Calculated properties

Q: What does BEEF-vdW give for MgZnPbSnS4 (P2/m) (uniaxial strain ∥ [010]: +2.4%)?
A: The lowest optical phonon frequency at Γ (imaginary shown as negative) is -71.96 1/cm.

Task: estimate the r²SCAN result for MgCd2Se3 (P3m1).
Answer: lowest optical phonon frequency at Γ (imaginary shown as negative) 22.95 1/cm, mean clamped-ion dielectric constant 5.620 and zero-frequency electronic refractive index (directional average) 2.371

Q: What does SG4 give for Mg2ScSn (P4/mmm) (+2.4% biaxial strain in the (001) plane, other dimensions held)?
A: The lowest optical phonon frequency at Γ (imaginary shown as negative) is 137.0 1/cm.

Task: estimate the r²SCAN result for Ba3MgO (Pm-3m).
Answer: lowest optical phonon frequency at Γ (imaginary shown as negative) 46.74 1/cm

Task: estimate the PBEsol result for YCuAu2 (I4/mmm).
Answer: lowest optical phonon frequency at Γ (imaginary shown as negative) 70.07 1/cm

Task: estimate the PET-OMat-S (machine-learned potential) result for CuAu-type AIS.
Answer: lowest optical phonon frequency at Γ (imaginary shown as negative) 40.72 1/cm

Q: What does rVV10 give for Al4TeSeS2 (R3m) (at 2 GPa)?
A: The lowest optical phonon frequency at Γ (imaginary shown as negative) is 29.72 1/cm.

Task: estimate the r²SCAN result for rocksaline MgMoN2 (+4.5% biaxial strain in (10-10), no Poisson relaxation).
Answer: lowest optical phonon frequency at Γ (imaginary shown as negative) 94.89 1/cm, mean clamped-ion dielectric constant 11.65 and zero-frequency electronic refractive index (directional average) 3.413

Q: What does r²SCAN+D3(BJ) give for ordered In0.75Ga0.25Se0.5S0.5 (R3m) ((0001) biaxial strain, ε = +1%)?
A: The lowest optical phonon frequency at Γ (imaginary shown as negative) is 19.70 1/cm.

Q: What does MACE-MPA-0 (machine-learned potential) give for Cu3NCl2I (Pm)?
A: The lowest optical phonon frequency at Γ (imaginary shown as negative) is 42.66 1/cm.

Q: What does CHGNet 0.3.0 (machine-learned potential) give for B5PAsSb3 (R3m) (-1.5% biaxial strain in the (10-10) plane)?
A: The lowest optical phonon frequency at Γ (imaginary shown as negative) is 44.38 1/cm.

Task: estimate the r²SCAN result for Ge3Si11 (R3m) (+2.4% uniaxial strain along [1-100], other dimensions held).
Answer: lowest optical phonon frequency at Γ (imaginary shown as negative) 55.92 1/cm